Computed values

r2SCAN+rVV10 predicts that the reaction Hf(MeCp)2Me(OMe) → Hf(MeCp)2(OMe)* + Me* (Hf(MeCp)2Me(OMe) = methoxo(methyl)bis(methylcyclopentadienyl)hafnium) on 1 ML H(fcc)/Ru(0001) (1.01 nm² periodic slab model) (remark: this method missed its lab check on barriers; from a constrained structure, not a true saddle) has a TS energy relative to separated reactants of -0.03 eV. ωB97M-V//r2SCAN+rVV10 gives the reaction O-H* + HfCp(OMe)3 → O-Hf(OMe)3* + CpH (HfCp(OMe)3 = (cyclopentadienyl)trimethoxohafnium) at a full inhibitor layer of (dimethylamino)trimethylsilane (bound by SiMe3(NMe2) + H* → SiC3H9* + C2H7N; 2.5 per nm²), less one molecule per cell, on OH-terminated amorphous HfO₂ (6.7 OH nm⁻²) (1.19 nm² periodic slab model) (remark: not checked against measurements; one patch of a glass that a learned potential made) a TS energy relative to separated reactants of -0.72 eV, an ETS − EIS, with the adsorbed state as initial state (IS) of 1.05 eV, a shift of the transition-state energy by the inhibitor, inhibited less uninhibited surface, each at its best site of 0.79 eV, a ΔE, separated reactants → adsorbed products of -2.60 eV and an overall energy change of reaction from isolated reactants to isolated products of -2.00 eV. optB88-vdW//r2SCAN+rVV10 gives the reaction Ru(tmm)(CO)3 → Ru(tmm)(CO)2* + CO (Ru(tmm)(CO)3 = tricarbonyl(trimethylenemethane)ruthenium) at a full inhibitor layer of butanethiol (bound by BuSH + OH* → C4H9S* + H2O; 5.8 per nm²) on (0001)-oriented hexagonal La₂O₃ with a hydroxyl-terminated surface carrying 10.0 OH sites per nm² (1.20 nm² periodic slab model) (remark: not checked against measurements; from a constrained structure, not a true saddle; the slab has a lower form; the surface has many forms, and lower ones may exist) a TS energy relative to separated reactants of 7.92 eV, an ETS − EIS, with the adsorbed state as initial state (IS) of 8.40 eV and a shift of the transition-state energy by the inhibitor, inhibited less uninhibited surface, each at its best site of 7.27 eV. rev-vdW-DF2//r2SCAN+rVV10 gives the reaction [C4H10Si]H* + Ru(EtCp)2 → [C4H10Si]Ru(EtCp)* + EtCpH (Ru(EtCp)2 = bis(ethylcyclopentadienyl)ruthenium) at a full inhibitor layer of butylsilane (bound by SiH3(nBu) → SiC4H11* + ½ H2; 6.1 per nm²) on bare Cu(111) (1.48 nm² cell) (remark: not checked against measurements; from a constrained structure, not a true saddle) a TS energy relative to separated reactants of 9.91 eV and an ETS − EIS, with the adsorbed state as initial state (IS) of 10.36 eV. HSE06-D3(BJ)//r2SCAN+rVV10 predicts that the reaction MoH(C5H5)2* + H2 → MoH2(C5H5)* + CpH on Cp2MoH2-exposed amorphous TiO₂ (4.1 OH·nm⁻²) carrying O-MoH(C₅H₅)₂* from reaction with O-H*, with H₂ released (1.46 nm² periodic slab model) (remark: not checked against measurements; a lower path may exist; one patch of a glass that a learned potential made; the reference surface relaxed to a lower form; the surface rearranged as it relaxed) has a TS energy relative to separated reactants of 1.55 eV. ωB97M-V//r2SCAN+rVV10 predicts that the reaction [C2H3O2]* + Mo(MeCp)(CO)2(NO) → [C2H3O2]Mo(MeCp)(CO)(NO)* + CO (Mo(MeCp)(CO)2(NO) = dicarbonyl(methylcyclopentadienyl)(nitrosyl)molybdenum) at a full inhibitor layer of acetic acid (bound by AcOH + OH* → C2H3O2* + H2O; 3.4 per nm²) on OH-terminated amorphous SiO₂ (4.1 OH nm⁻²) (1.45 nm² periodic slab model) (remark: not checked against measurements; from a constrained structure, not a true saddle; one patch of a glass that a learned potential made; the slab has a lower form) has a TS energy relative to separated reactants of 0.51 eV and an ETS − EIS, with the adsorbed state as initial state (IS) of 1.31 eV. r2SCAN+rVV10 predicts that the reaction [C4H9S]* + ZrCp(NMe2)3 → NMe2* + [C4H9S]Zr(C5H5)(NMe2)2 (ZrCp(NMe2)3 = (cyclopentadienyl)tris(dimethylamido)zirconium) at a full inhibitor layer of butanethiol (bound by BuSH → C4H9S* + ½ H2; 6.1 per nm²) on bare tungsten(110) (1.48 nm² periodic slab model) (remark: not checked against measurements; an inhibitor lifts off the surface, over an unknown barrier; from a constrained structure, not a true saddle) has a TS energy relative to separated reactants of 8.35 eV and an ETS − EIS, with the adsorbed state as initial state (IS) of 8.84 eV. optB88-vdW//r2SCAN+rVV10 gives the reaction Hf(NMe2)4 → C8H23HfN4* + H* (by C-H scission; Hf(NMe2)4 = tetrakis(dimethylamido)hafnium) at a full inhibitor layer of butanal (bound by butanal → C4H7O* + ½ H2; 6.1 per nm²) on bare cobalt(0001) (1.47 nm² periodic slab model) (remark: not checked against measurements; a structure isn't fully relaxed; from a constrained structure, not a true saddle; the inhibitors move aside, over an unknown barrier) a TS energy relative to separated reactants of 4.49 eV and an ETS − EIS, with the adsorbed state as initial state (IS) of 5.27 eV. optB88-vdW//r2SCAN+rVV10 predicts that the reaction MoO2Cl2 → MoO2Cl* + Cl* at a full inhibitor layer of butanethiol (bound by BuSH → C4H9S* + H*; 3.6 per nm²), less one molecule per cell, on bare CoSi2(111), ending in a Si-Co-Si trilayer (1.10 nm² cell) (remark: not checked against measurements) has a TS energy relative to separated reactants of -1.81 eV, an ETS − EIS, with the adsorbed state as initial state (IS) of 0.33 eV, a shift of the transition-state energy by the inhibitor, inhibited less uninhibited surface, each at its best site of 0.63 eV and a ΔE, separated reactants → adsorbed products of -1.89 eV. HSE06-D3(BJ)//r2SCAN+rVV10 predicts that the reaction Si(nPr)(OMe)3 → Si(nPr)(OMe)2* + OMe* (with one of the surface's OH pulled off it and onto the Si; Si(nPr)(OMe)3 = trimethoxy(propyl)silane) on monoclinic ZrO₂(1̄11), hydroxylated (4.5 bridging OH per nm²) (1.33 nm² periodic slab model) (remark: r2SCAN+rVV10 missed its lab check on barriers; a higher saddle may lie on the way) has a TS energy relative to separated reactants of -1.72 eV. rev-vdW-DF2//r2SCAN+rVV10 gives the reaction [C6H5O]* + Ru(tmm)(CO)3 → [C6H5O]Ru(tmm)(CO)2* + CO (Ru(tmm)(CO)3 = tricarbonyl(trimethylenemethane)ruthenium) at a full inhibitor layer of phenol (bound by phenol → C6H5O* + ½ H2; 5.6 per nm²), less one molecule per cell, on pristine TiN(100) (1.78 nm² periodic slab model) (remark: not checked against measurements; from a constrained structure, not a true saddle) a TS energy relative to separated reactants of 6.88 eV and an ETS − EIS, with the adsorbed state as initial state (IS) of 7.60 eV. optB88-vdW//r2SCAN+rVV10 gives the reaction Ru(dmpd)2 → Ru(dmpd)* + dmpd* (Ru(dmpd)2 = bis(2,4-dimethylpentadienyl)ruthenium) on bare platinum(111) (1.07 nm² periodic slab model) (remark: r2SCAN+rVV10 missed its lab check on barriers; a higher saddle may lie on the way; an unconfirmed saddle; its electronic state is in doubt) a TS energy relative to separated reactants of -0.85 eV. r2SCAN+rVV10 predicts that the reaction Hf(NMe2)4 → C8H23HfN4* + H* (by C-H scission; Hf(NMe2)4 = tetrakis(dimethylamido)hafnium) at a full inhibitor layer of aniline (bound by aniline → aniline*; 1.3 per nm²), less one molecule per cell, on bare iridium(111) (1.59 nm² periodic slab model) (remark: not checked against measurements) has a TS energy relative to separated reactants of -2.76 eV, an ETS − EIS, with the adsorbed state as initial state (IS) of 0.53 eV, a shift of the transition-state energy by the inhibitor, inhibited less uninhibited surface, each at its best site of 0.72 eV and a ΔE, separated reactants → adsorbed products of -3.69 eV. r2SCAN+rVV10 predicts that the reaction MoO2Cl2 → MoO2Cl* + Cl* at a full inhibitor layer of (dimethylamino)trimethylsilane (bound by SiMe3(NMe2) → SiC3H9* + C2H6N*; 1.1 per nm²), less one molecule per cell, on (110) face of molybdenum with a half monolayer of atomic oxygen adsorbed in threefold hollow positions (2×1 periodicity) (1.82 nm² periodic slab model) (remark: not checked against measurements; an unconfirmed saddle) has a TS energy relative to separated reactants of -2.27 eV, an ETS − EIS, with the adsorbed state as initial state (IS) of 0.32 eV and a shift of the transition-state energy by the inhibitor, inhibited less uninhibited surface, each at its best site of -0.15 eV. r2SCAN+rVV10 predicts that the reaction MoO2Cl2 → MoO2Cl* + Cl* at a full inhibitor layer of butanethiol (bound by BuSH → C4H9S* + ½ H2; 7.0 per nm²), less one molecule per cell, on bare rhodium(111) (0.99 nm² periodic slab model) (remark: not checked against measurements; r2SCAN+rVV10's magnetism here may be an artefact; the reference layer relaxed to a lower form) has a TS energy relative to separated reactants of 0.88 eV, an ETS − EIS, with the adsorbed state as initial state (IS) of 1.58 eV and a ΔE, separated reactants → adsorbed products of 0.87 eV. rev-vdW-DF2//r2SCAN+rVV10 gives the reaction N-H* + Hf(NMe2)4 → N-Hf(NMe2)3* + HNMe2 (Hf(NMe2)4 = tetrakis(dimethylamido)hafnium) at a full inhibitor layer of phenol (bound by phenol → C6H5O* + H*; 1.7 per nm²) on non-crystalline Si₃N₄ with 4.3 surface NH₂ and 4.3 surface NH per square nanometer (1.16 nm² periodic slab model) (remark: not checked against measurements; its edge-sharing tetrahedra may be unusually reactive; one patch of a glass that a learned potential made; the slab has a lower form) a TS energy relative to separated reactants of -0.04 eV, an ETS − EIS, with the adsorbed state as initial state (IS) of 0.95 eV, a shift of the transition-state energy by the inhibitor, inhibited less uninhibited surface, each at its best site of 0.59 eV, a ΔE, separated reactants → adsorbed products of -0.55 eV and an overall energy change of reaction from isolated reactants to isolated products of -0.65 eV. r2SCAN+rVV10 predicts that the reaction O-[C4H12NSi]* + HfCl4 → O-HfCl3* + [C4H12NSi]Cl at a full inhibitor layer of bis(dimethylamino)dimethylsilane (bound by SiMe2(NMe2)2 + H* → SiC4H12N* + C2H7N; 2.0 per nm²) on Mo native oxide, modeled as a-MoO₃ with 4.1 OH/nm² (1.46 nm² periodic slab model) (remark: not checked against measurements; an unconfirmed saddle; one patch of a glass that a learned potential made) has a TS energy relative to separated reactants of 0.02 eV and an ETS − EIS, with the adsorbed state as initial state (IS) of 1.17 eV. r2SCAN+rVV10 predicts that the reaction Ru(EtCp)* + H2 → RuH(EtCp)* + H* (with that H on an atom that held the fragment) on amorphous WO3 with 4.1 OH per nm² (a model of tungsten's native oxide), carrying the product of O-H* + Ru(EtCp)(NC4H4) → O-Ru(EtCp)* + pyrrole (1.46 nm² periodic slab model) (remark: not checked against measurements; one patch of a glass that a learned potential made; the reference surface relaxed to a lower form) has a TS energy relative to separated reactants of 0.91 eV and a ΔE, separated reactants → adsorbed products of 0.32 eV. rev-vdW-DF2//r2SCAN+rVV10 gives the reaction RuO4 → Ru* + O* + O* + O* + O* (in which further bonds part too) on bare tantalum(110) (1.23 nm² periodic slab model) (remark: r2SCAN+rVV10 missed its lab check on barriers; a higher saddle may lie on the way; a structure isn't fully relaxed; other bonds change too) a TS energy relative to separated reactants of -12.80 eV and a largest Ea from a path minimum of 0.01 eV. r2SCAN+rVV10 predicts that the reaction [C6H5N]H* + Ru(EtCp)2 → [C6H5N]Ru(EtCp)* + EtCpH (Ru(EtCp)2 = bis(ethylcyclopentadienyl)ruthenium) at a full inhibitor layer of aniline (bound by aniline + OH* → C6H6N* + H2O; 3.8 per nm²), less one molecule per cell, on amorphous-like RuO₂ layer on Ru(0001) with 3.8 surface OH per nm² (modelling Ru's native oxide) (1.57 nm² periodic slab model) (remark: not checked against measurements; one patch of a glass that a learned potential made) has a TS energy relative to separated reactants of 1.99 eV and an ETS − EIS, with the adsorbed state as initial state (IS) of 3.27 eV. optB88-vdW//r2SCAN+rVV10 predicts that the reaction Hf(NMe2)4 → C8H23HfN4* + H* (by C-H scission; Hf(NMe2)4 = tetrakis(dimethylamido)hafnium) at a full inhibitor layer of (dimethylamino)trimethylsilane (bound by SiMe3(NMe2) → SiC4H12N* + CH3*; 1.1 per nm²) on bare WC(0001), W-terminated (0.88 nm² periodic slab model) (remark: not checked against measurements; from a constrained structure, not a true saddle) has a TS energy relative to separated reactants of -0.44 eV, an ETS − EIS, with the adsorbed state as initial state (IS) of 0.78 eV and a shift of the transition-state energy by the inhibitor, inhibited less uninhibited surface, each at its best site of 2.51 eV.